[PBE+rVV10L] KNaMgF4 [I4mm], -1.2% biaxial strain in the (001) plane: average electron effective mass = 0.57 m0
[DFT-LDA] 2H-SiC, under uniaxial strain of -0.5% in the [0001] direction: average electron effective mass = 0.35 m0 [measured: unstrained SiC (phase not stated): electron mass 0.6 m_e (mean value)]
[DFT (PBE)] monoclinic MgZnO2 [Cm, no. 8], under uniaxial strain of -1.5% in the [100] direction: average electron effective mass = 0.26 m0
[DFT (r2SCAN)] tetragonal Sr2ZrTiO6 [P4/mmm, no. 123] (remark: doubtful): average electron effective mass = 0.74 m0
[DFT-LDA] tetragonal Ga5P2As3 [I-4m2, no. 119], biaxially strained by -0.8% in the (001) plane: average electron effective mass = 0.07 m0
[DFT-LDA] rhombohedral ScInGa2O6 [R3, no. 146], biaxially strained by -1.5% in the (0001) plane: average electron effective mass = 0.32 m0
[DFT (PBEsol)] Sr2ZrHfO6 [Amm2]: average electron effective mass = 0.59 m0
[DFT (PBE)] CdZnSiTe4 [Aem2]: average electron effective mass = 0.69 m0